Compound	Space group	Case	Theory	Remark	Result	lab value
ScInGaAlO6	R3	-	HSE06	doubtful: the cell isn't fully relaxed	calculated lowest direct band-gap energy E$_{dir}$ 4.491 eV	-
BaSrTi$_2$Sn$_4$O$_{12}$	#107	(001)-plane biaxial strain: +2%, cell clamped out of plane	HSE06	-	calculated lowest direct band-gap energy E$_{dir}$ 3.113 eV	-
CS$_{14}$	#166	4 GPa	GW (G0W0@PBE)	-	calculated lowest direct band-gap energy E$_{dir}$ 3.695 eV	-
C$_6$H$_8$N$_2$O$_2$	#14	1 GPa	HSE06+D3	-	calculated lowest direct band-gap energy E$_{dir}$ 3.289 eV	-
Mg2AsP7	P1	-3% uniaxial strain along [001]	PBEsol	-	calculated lowest direct band-gap energy E$_{dir}$ 0.360 eV	-
InAl4P4As	I-4	-	HSE06	-	calculated lowest direct band-gap energy E$_{dir}$ 2.795 eV; harmonic mean of the directional hole effective masses 0.308 mₑ	-
CdO	Fm-3m	+1% biaxial strain in the (001) plane	HSE06	-	calculated lowest direct band-gap energy E$_{dir}$ 2.181 eV; strain energy E$_s$ 1.535 meV atom⁻¹; average in-plane stress (σ$_{xx}$ + σ$_{yy}$)/2 (tensile > 0) 1.840 GPa	unstrained CdO (rocksalt, Fm-3m): smallest direct gap 2.3 eV (optical band gap)
fergusonite LuTaO$_4$	#15	(001)-plane biaxial strain: +1%, cell clamped out of plane	SOGGA11	-	calculated lowest direct band-gap energy E$_{dir}$ 4.581 eV	-
Ga4Se3S	P63mc	-	HSE06+D3(BJ)	-	calculated lowest direct band-gap energy E$_{dir}$ 2.000 eV	-
C$_{10}$H$_{12}$N$_2$	#2	-	r2SCAN+rVV10	-	calculated lowest direct band-gap energy E$_{dir}$ 3.329 eV	-
C$_{16}$H$_{11}$IS	#1	-	r2SCAN-L	-	calculated lowest direct band-gap energy E$_{dir}$ 1.512 eV	-
MgIn2S4	P63mc	-	HSE06@PBE	-	calculated lowest direct band-gap energy E$_{dir}$ 1.506 eV	-
CO$_2$-III	#64	under biaxial strain of +0.75% in the (010) plane	r2SCAN+D4	-	calculated lowest direct band-gap energy E$_{dir}$ 7.808 eV	-
KBaBi	F-43m	-	CAM-B3LYP	-	calculated lowest direct band-gap energy E$_{dir}$ 4.055 eV; Voigt–Reuss–Hill shear modulus 10.67 GPa; polycrystalline Young's modulus (Hill) 27.05 GPa; elastic stiffness constant C$_{11}$ 36.24 GPa; elastic stiffness constant C$_{12}$ 10.91 GPa; elastic stiffness constant C$_{44}$ 9.52 GPa	-
Al$_6$AsN$_5$	#157	-	HSE06	-	calculated lowest direct band-gap energy E$_{dir}$ 4.011 eV	-
Mg2GeSiN4	I-42m	-	HSE06	-	calculated lowest direct band-gap energy E$_{dir}$ 3.969 eV	-